DFT results

At the GGA-PBEsol level, the (110) surface of TaNbW3 in I4mm (9.1 Å film) (remark: doubtful: it includes the strain energy of another functional's geometry) shows a surface energy of 3.22 J/m2.

According to LDA, L21 SnMnNi$_2$ (110) (8.4 Å thick) has a magnetic moment of 1.05 μB/atom.

According to GGA-PBE, GeSb$_2$Se$_4$ in R$\bar{3}$m, #166 (remark: doubtful) has a density of states within about 0.2 eV of the Fermi level of 0.283 states/eV per atom.

At the rev-vdW-DF2 level, a neutral native H interstitial ($\mathrm{H_{i}}$) in H$_2$MnO$_2$ in C2/m, #12 (vs. pure elements, 30 atoms/cell) shows a formation energy of 2.21 eV.

According to GGA-PBE, the (100) surface of matlockite-type BaFCl in P4/nmm (6.6 Å film) has a surface energy of 0.42 J/m2.

According to GGA-PBE, the (11-20) surface of InGaAl2P4 in P3m1 (3.9 Å film) (remark: doubtful: it includes the strain energy of another functional's geometry) has a surface energy of 0.60 J/m2.

According to optB88-vdW, GaNaSe$_2$ (101) in I4/mcm, #140 (9.9 Å thick) has an electron affinity of 3.41 eV.

According to PW91, Ga$_2$NbTi (110) in Pmmm, #47 (6.8 Å thick) (remark: doubtful: it includes the strain energy of another functional's geometry) has a surface energy of 1.42 J/m2.

According to GGA-PBE, hexagonal close-packed Zr (10$\bar{1}$1) (9.9 Å thick) has a density of states within about 0.2 eV of the Fermi level of 1.517 states/eV per atom.

According to optB88-vdW, NiVSi (110) in F$\bar{4}$3m, #216 (9.7 Å thick) (remark: doubtful) has a density of states within about 0.2 eV of the Fermi level of 0.809 states/eV per atom.

At the GGA-PBEsol level, an ultrathin sheet of Al4 Ga1 In1 Se3 Te3 shows a calculated band gap of 1.90 eV.

According to SevenNet-l3i5 (machine-learned potential), ordered Ga$_{0.5}$Al$_{0.5}$Bi in P3m1, #156 (remark: without LO-TO splitting) has a highest zone-center phonon of 202 cm-1.

At the HSEsol level, ordered Cd$_{0.5}$Hg$_{0.5}$S$_{0.5}$Se$_{0.5}$ in P3m1, #156 shows a calculated smallest direct gap of 0.561 eV.

According to r2SCAN+rVV10, a neutral Ni-on-Cu antisite ($\mathrm{Ni_{Cu}}$) in Al$_5$CuNi in R3m, #160 (vs. pure elements, 28 atoms/cell) has a formation energy of -0.55 eV.

According to PET-OMat-S (machine-learned potential), a neutral Ba monovacancy ($\mathrm{V_{Ba}}$) (site 1 of 2) in Ti$_3$SrBa$_2$O$_9$ in Amm2, #38 (vs. pure elements, 30 atoms/cell) has a formation energy of 8.36 eV.

At the rev-vdW-DF2 level, NiGa2S4 in P-3m1 shows a formation energy of -0.64 eV/atom.

At the SevenNet-0 (machine-learned potential) level, L12 Tl$_3$La (111) in Pm$\bar{3}$m, #221 (8.3 Å thick) shows a surface energy of 0.39 J/m2.

At the r2SCAN+rVV10 level, a Sb substitutional on Se ($\mathrm{Sb_{Se}}$) (site 7 of 7) in ordered WSe$_{1.75}$Te$_{0.25}$ in P3m1, #156 (1 of 21 replaced) shows a lattice constant a of 3.346 Å, a lattice constant c of 26.56 Å, a mean distance from the doped site to its 3 nearest neighbours of 2.737 Å and a change in volume per atom of 0.573 %.

At the LDA level, a 2D sheet of ordered Sn$_{0.5}$Ge$_{0.5}$Se in P2$_1$/m, #11 (2-layer) shows an ionization potential of 4.70 eV.

According to HSE06@PBE, Bi$_3$SbPO$_4$Cl in P1, #1 has a calculated band gap of 1.59 eV.

According to r²SCAN, wurtzite CdS (10$\bar{1}$0) (14.6 Å thick) (remark: doubtful: it includes the strain energy of another functional's geometry) has a surface energy of 0.42 J/m2.

At the GGA-PBEsol level, ordered Cd$_{0.5}$Zn$_{0.5}$Se$_{0.5}$Te$_{0.5}$ in P3m1, #156 shows a highest zone-centre vibration of the computed cell of 192.7 cm⁻¹.

According to GGA-PBE, monoclinic Ga$_2$Se$_3$ (010) (12.0 Å thick) has a mean distance to the nearest neighbour of 2.401 Å, a distance between the film's outermost nuclei of 10.34 Å and a shortest distance between two atoms of 2.343 Å.

At the GGA-PBEsol level, CrPtSb$_2$ (10$\bar{1}$0) in P$\bar{3}$m1, #164 (3.6 Å thick) shows a work function of 4.83 eV.